{"formula": "AuO₃Ta", "sg": "C2/m, No. 12", "xc": "MPB, on r2SCAN with the gap of HSE06", "smallest centre-to-centre separation of a waveguide pair at λ = 633 nm [nm]": 778}
{"formula": "Au₂Bi₄O₉", "sg": "P4̄2₁c, No. 114", "xc": "MPB, on r2SCAN with the gap of HSE06", "smallest centre-to-centre separation of a waveguide pair at λ = 633 nm [nm]": 656}
{"formula": "AlSbTeZn", "sg": "Pmn2₁, No. 31", "xc": "MPB, on r2SCAN with the gap of HSE06", "smallest centre-to-centre separation of a waveguide pair at λ = 633 nm [nm]": 479}
{"formula": "Al₂MgSb₂Te₂Zn", "sg": "P2₁, No. 4", "xc": "MPB, on r2SCAN with the gap of HSE06", "smallest centre-to-centre separation of a waveguide pair at λ = 633 nm [nm]": 516}
{"formula": "AlSbTe₃Zn₃", "sg": "Pmn2₁, No. 31", "xc": "MPB, on r2SCAN with the gap of HSE06", "smallest centre-to-centre separation of a waveguide pair at λ = 633 nm [nm]": 511}
{"formula": "LaNb₇O₁₉", "sg": "P321, No. 150", "xc": "MPB, on r2SCAN with the gap of HSE06", "smallest centre-to-centre separation of a waveguide pair at λ = 633 nm [nm]": 792}
{"formula": "HgTiO3", "sg": "R3c", "xc": "MPB, on r2SCAN+rVV10 with the gap of HSE06", "smallest centre-to-centre separation of a waveguide pair at λ = 633 nm [nm]": 652}